DFT results

Pb3SeTe2 in #164
functional: PBE0
calculated electronic band gap: 1.65 eV